- rhombohedral Fe3Co2Ni2 in R3m, #160, (11-20) surface, 4.9 Å thick layer: MEAM (force field) surface energy 2.17 J/m2
- monoclinic Ta2Mo2C3 in C2/m, #12, (010) surface, 4.6 Å thick layer: PET-OMat-S (machine-learned potential) surface energy 2.85 J/m2
- trigonal InGa3P3Sb in P3m1, #156, (11-20) surface, 10.1 Å thick layer: PET-OMat-S (machine-learned potential) surface energy 0.42 J/m2
- RuCoCu2Al6 in P3m1, (11-20) surface, 8.2 Å film: BLYP (remark: doubtful: it includes the strain energy of another functional's geometry) surface energy 1.02 J/m2
- tetragonal La2H5 in I41/amd, #141, (110) surface, 7.8 Å thick layer: PBEsol surface energy 0.93 J/m2
- tetragonal Ni2ZrGe2 in P4/nmm, #129, (100) surface, 5.7 Å thick layer: r2SCAN surface energy 1.63 J/m2
- tetragonal SnAs in I4mm, #107, (100) surface, 4.0 Å thick layer: PET-OMat-S (machine-learned potential) surface energy 0.41 J/m2
- rhombohedral Co2Pt2Ni3 in R-3m, #166, (11-20) surface, 5.2 Å thick layer: PET-OMat-S (machine-learned potential) surface energy 2.23 J/m2
- tetragonal Pt2Ni in I4/mmm, #139, (100) surface, 4.1 Å thick layer: HSE06 (remark: doubtful: it includes the strain energy of another functional's geometry) surface energy 2.01 J/m2
- cubic Pd6Ag2B in Fm-3m, #225, (111) surface, 9.3 Å thick layer: HSE12s (remark: doubtful: it includes the strain energy of another functional's geometry) surface energy 1.04 J/m2
- Hf2PdCu2 in P4/mbm, (100) surface, 13.6 Å film: PBEsol surface energy 2.06 J/m2
- Hf2N in Pnnm, (001) surface, 9.6 Å film: PBEsol surface energy 2.60 J/m2